Calculated properties

ScIrO₄ (P2₁/c) / r2SCAN / volume: 11.2 Å³/atom
BiCuO₂ (P2₁/m) / r2SCAN+U / volume: 16.2 Å³/atom
AgCuHgSnS₄ (I4̄) / r2SCAN / volume: 22.9 Å³/atom
BaBi₂O₆ (P3̄1m) / HSE06 / volume: 17.3 Å³/atom
Nb₂Mo₃O₁₄ (Cm), no spin / r2SCAN+rVV10 / volume: 13.2 Å³/atom
SrLa2Cu2O7 (I4/mmm) / r2SCAN / volume: 12.5 Å³/atom
Tl6Si2O7 (P-3) / r2SCAN / volume: 21.7 Å³/atom
Ni₅Pt₃ (Cmmm) / r2SCAN / volume: 12.6 Å³/atom
Ta₃C (R3̄m) / r2SCAN / volume: 15.1 Å³/atom
CaTa₈C₈ (Cmmm) / r2SCAN / volume: 13.8 Å³/atom
Mn₃FeGe₂ (Ibam) / r2SCAN / volume: 14.6 Å³/atom
beta-Ge3N4 (P63/m) / r2SCAN / volume: 12.3 Å³/atom